We ran r2SCAN meta-GGA on an I_C center in C (space group Fd-3m, cubic) (net charge +1 e) and found that its smallest eigenvalue of the on-site force-constant matrix of I is 40.5 eV/Å², its intermediate principal on-site spring constant k_mid of iodine is 54.5 eV/Å² and its on-site IFC of I (stiffest axis) is 54.5 eV/Å².